Computed values

HSEsol predicts that a neutral yttrium monovacancy (VY) in Y$_{2}$CrMnO$_{6}$ [P2$_{1}$/c, #14] (40-atom simulation cell) (remark: not the ground state) has a net spin magnetization integrated over the cell of 25 μ_B and a highest spin moment of any atom of 3.422 μ_B.
GGA-PBEsol gives Ta2MoPd [P4/mmm] a minimum optical phonon frequency ω$_{min}$ at the Γ point (imaginary modes negative) of 104.0 cm^-1.
PET-MAD-S 1.6 (machine-learned potential) predicts that Ga$_{5}$AlP$_{4}$Sb$_{2}$ [Cm, #8] has a bulk modulus B$_{0}$ of 66 GPa.
rVV10 predicts that a 2D form of ZrF$_{4}$ [Ccce, #68] (layer count 2) has an electron affinity χ of 4.51 eV.
SCAN predicts that S substituting for O (site 2 of 3) in Li2FeAlO4 [Pmn21] (1 in 16) has a calculated largest energy gap near the Fermi level of 1.791 eV and a calculated HOMO-LUMO energy gap ΔE$_{HL}$ of 1.791 eV.
HSE predicts that the (11-20) facet of Mn$_{4}$ZnGaC$_{2}$ [P-6m2, #187] (t$_{film}$ = 5.7 Å) has a calculated bandgap of 0.00 eV.
r²SCAN predicts that the (10-11) facet of SrSn$_{2}$Ge$_{2}$ [P-3m1, #164] (t$_{film}$ = 10.6 Å) has a vacuum work function of 3.96 eV.
r²SCAN predicts that a 2D form of ScTe$_{3}$ has a DOS within ~0.4 eV of E$_{F}$ of 0.247 states/eV per atom.
HSEsol gives La$_{2}$SnI$_{2}$ [P-3m1, #164] a calculated bandgap of 0.43 eV.
r²SCAN predicts that the (0001) facet of Au [R-3m, #166] (t$_{film}$ = 7.1 Å) has an average distance from each atom to its closest neighbor of 2.890 Å, a vertical distance between the film's topmost and bottommost nuclei of 4.844 Å and a shortest nearest-neighbor distance of 2.890 Å.
SOGGA predicts that a neutral cobalt-on-yttrium antisite defect (CoY) in YCoF$_{5}$ [C2/c, #15] (28-atom supercell, referenced to the pure elements) (remark: doubtful: it includes the strain energy of another functional's geometry) has a formation energy E$_{f}$ of 9.64 eV.
HSE predicts that RbTlS5 [Cm] has a unit cell dimension a of 11.01 Å, a cell length b of 8.990 Å and a c lattice constant of 4.690 Å.